DFT results

Formula	Case	Theory	Remark	Result
am-Al₂O₃ with a surface OH concentration of 7.2 per nm²	C atom (bonded to 3 H and Si; one of 3 alike) of intact adsorbed SiMe3(OH), 0.90 nm⁻² coverage	HSE06 ΔSCF on r2SCAN+rVV10 geometries	its lab check passed, but had no case like this; one small patch, and a learned potential made the glass; the surface is metastable, as it has a lower form	C 1s core-electron binding energy (CEBE) from the adsorbate-free substrate's vacuum level on a scale anchored to one measured line 290.17 eV
amorphous Si₃N₄ (NH₂: 4.3 nm⁻², NH: 4.3 nm⁻²)	C atom (in CO; bonded to O, and to N and Si of the surface) of reacted CO (inserted into a surface Si-N bond), 0.86 nm⁻² coverage	PBEsol ΔSCF on r2SCAN+rVV10 geometries	its lab check passed, but had no case like this; one small patch, and a learned potential made the glass; the surface is metastable, as it has a lower form; other products may be lower; less sure, as electrons probably drifted into a level that the hole pulls down	C 1s core-electron binding energy (CEBE) from the adsorbate-free substrate's vacuum level on a scale anchored to one measured line 290.52 eV
OH-terminated α-cristobalite SiO₂(101) bearing 4.9 single Si–OH groups per square nanometer	C atom (in C4H12NSi; bonded to 3 H and C; one of 2 alike) of the adsorbed product of the step O-H* + SiH2(NEt2)2 → O-SiH2(NEt2)* + HNEt2, 0.61 nm⁻² coverage	HSE06 ΔSCF on r2SCAN+rVV10 geometries	its lab check passed, but had no case like this; the product may have lower forms	C 1s core-electron binding energy (CEBE) from the adsorbate-free substrate's vacuum level on a scale anchored to one measured line 290.39 eV
Ir(111)-(2×2) with 0.25 ML of O in fcc sites	C atom (bonded to 3 H and N; one of 8 alike) of intact adsorbed Hf(NMe2)4, 0.98 nm⁻² coverage	r2SCAN ΔSCF on r2SCAN+rVV10 geometries	its lab check passed, but had no case like this	C 1s binding energy (referenced to the Fermi level, calibrated to one measured line) 284.37 eV
bare Ge(100) in the p(2×2) buckled-dimer reconstruction	C atom (bonded to 3 H and C; one of 2 alike) of intact adsorbed acetylacetone (enol), 0.78 nm⁻² coverage	r2SCAN ΔSCF on r2SCAN+rVV10 geometries	-	C 1s core-electron binding energy (CEBE) from the adsorbate-free substrate's vacuum level on a scale anchored to one measured line 289.50 eV
Rh(111) (clean surface)	C atom (bonded to 3 H and N; one of 2 alike) of intact adsorbed HNMe2, 1.01 nm⁻² coverage	r2SCAN ΔSCF on r2SCAN+rVV10 geometries	its lab check passed, but had no case like this	C 1s binding energy (referenced to the Fermi level, calibrated to one measured line) 285.58 eV
Mo(110) (clean surface)	C atom (in C2H6In; bonded to 3 H and In) of the adsorbed product of the step InMe3 → InMe2* + Me*, 0.89 nm⁻² coverage	r2SCAN ΔSCF on r2SCAN+rVV10 geometries	its lab check passed, but had no case like this; the product may have lower forms; a charge-transfer final state, so the main line may lie higher	C 1s binding energy (referenced to the Fermi level, calibrated to one measured line) 283.69 eV
o-phase Hf₀.₅Zr₀.₅O₂ MIM stack (TiN(111) electrodes, O excess of 5.6 atoms nm⁻²)	added C atom (bonded to 3 Ti at 2.09 to 2.17 Å and 2 Zr at 2.17 to 2.82 Å; 1.4 Å outside the electrode's outer plane that the polarization points away from) at C on O's site (1.4 Å outside the electrode's outer plane that the polarization points away from) in a stack	r2SCAN ΔSCF	atoms' shifts narrowly missed their lab check; one small model of the interface; the oxide has a head-to-head domain wall; the oxide's binding energies are probably too high	C 1s binding energy relative to the Fermi level, calibrated to one measured line 282.08 eV
hydroxylated m-ZrO₂(-111) at a bridging OH coverage of 4.5 nm⁻²	C atom (bonded to 3 H and N; one of 4 alike) of intact adsorbed SiMe2(NMe2)2, 0.75 nm⁻² coverage	r2SCAN ΔSCF on r2SCAN+rVV10 geometries	its lab check passed, but had no case like this; a bond of the surface opens	C 1s core-electron binding energy (CEBE) from the adsorbate-free substrate's vacuum level on a scale anchored to one measured line 290.43 eV
clean AlN(10-10) slab	C atom (in CH3O; bonded to 3 H and O) of reacted MeOH (split into CH3O (on Al) and H (on N)), 1.08 nm⁻² coverage	r2SCAN ΔSCF on r2SCAN+rVV10 geometries	its lab check passed, but had no case like this; other products may be lower	C 1s core-electron binding energy (CEBE) from the adsorbate-free substrate's vacuum level on a scale anchored to one measured line 290.41 eV
gaseous butanethiol (BuSH)	C atom (bonded to 3 H and C), isolated-molecule calculation	RPBE ΔSCF on r2SCAN+rVV10 geometries	-	C 1s binding energy (referenced to the vacuum level, calibrated to one measured line) 290.60 eV; XPS chemical shift of C 1s vs. C bonded to 4 H in CH₄(g) -0.24 eV
bare Ru(0001)	C atom (bonded to 2 H and 2 C) of intact adsorbed 3-hexyne, coverage 0.99 per nm²	PBEsol ΔSCF on r2SCAN+rVV10 geometries	its lab check passed, but had no case like this	C 1s binding energy (referenced to the Fermi level, calibrated to one measured line) 284.63 eV
bare CoSi2(111), ending in a Si-Co-Si trilayer	C atom (in C3H5O; bonded to 3 H and C) of reacted EtCOOH (split into C3H5O (on Co and Si) and OH (on Si)), coverage 0.91 per nm²	r2SCAN ΔSCF on r2SCAN+rVV10 geometries	its lab check passed, but had no case like this; other products may be lower	C 1s binding energy (referenced to the Fermi level, calibrated to one measured line) 284.39 eV
clean NiAl(110) slab	C atom (in C6H18N3Si; bonded to 3 H and N; one of 6 alike) of reacted SiH(NMe2)3 (split into C6H18N3Si (on Al and Ni) and H (on Ni)), 1.08 nm⁻² coverage	PBEsol ΔSCF on r2SCAN+rVV10 geometries	its lab check passed, but had no case like this; other products may be lower; the hole is probably overscreened in this small cell	C 1s binding energy (referenced to the Fermi level, calibrated to one measured line) 285.79 eV
gaseous diethylselenium (SeEt2)	C atom (bonded to 2 H, C and Se; one of 2 alike), isolated molecule	RPBE ΔSCF on r2SCAN+rVV10 geometries	its lab check passed, but lacked some of these elements	C 1s binding energy (referenced to the vacuum level, calibrated to one measured line) 290.75 eV; XPS chemical shift of C 1s vs. C bonded to 4 H in CH₄(g) -0.09 eV
gaseous isobutene	C atom (bonded to 2 H and C), isolated-molecule calculation	r2SCAN ΔSCF on r2SCAN+rVV10 geometries	-	C 1s binding energy (referenced to the vacuum level, calibrated to one measured line) 289.76 eV; XPS chemical shift of C 1s vs. C bonded to 4 H in CH₄(g) -1.08 eV; initial-state contribution to the carbon 1s chemical shift from carbon with 4 bonded hydrogen neighbours in CH₄ vapour 0.03 eV; C 1s BE shift due to final-state effects, referenced to C with 4 bonded H neighbors in CH₄ vapor -1.11 eV